Simulation summary

Crystal	Case	Functional	Remark	Si-H bond length in the transition state (breaking bond) [Å]	Magnitude of the imaginary vibrational wavenumber at the saddle point, slab kept rigid [cm-1]	net charge on the adsorbate at the saddle point (Bader partitioning) [e]	ZPE correction to the forward barrier [eV]
the reaction SiH3Cl* → SiH2Cl* + H* on Ru/Si-terminated CsCl-type RuSi(110) precovered with 14.4 Si per nm²	0.97 nm² cell	rev-vdW-DF2	-	1.63	268	-0.30	-0.06
elementary step SiHCl<sub>3</sub>* + * → SiCl<sub>3</sub>* + H* on Cu(111)	-	rev-vdW-DF2	-	1.63	130	-0.13	-0.07
the reaction SiHN(C(CH3)(NCH(CH3)2))(CH(CH3)2)* → SiN(C(CH3)(NCH(CH3)2))(CH(CH3)2)* + H* on Ni/Si-terminated NiSi(010) (axes b < a < c)	-	rev-vdW-DF2	-	1.89	412	-1.33	-0.13
reaction Si<sub>3</sub>H<sub>8</sub>* → SiH<sub>3</sub>SiH<sub>2</sub>SiH<sub>2</sub>* + H* on Ni-terminated δ-Ni<sub>2</sub>Si(100) (axes b < a < c) precovered with 2.9 PF<sub>3</sub> per nm²	surface cell area 1.05 nm²	rev-vdW-DF2	the layer rearranges into a higher form than its reference, and a lower one may exist	2.17	302	0.27	-0.04
H loss from Si<sub>3</sub>H<sub>8</sub>* to give SiH<sub>3</sub>SiHSiH<sub>3</sub>* and H* on the Si-terminated (111) facet of NiSi<sub>2</sub> already carrying 15.6 Si adatoms per nm²	surface cell area 1.15 nm²	rev-vdW-DF2	-	1.75	460	-0.19	-0.12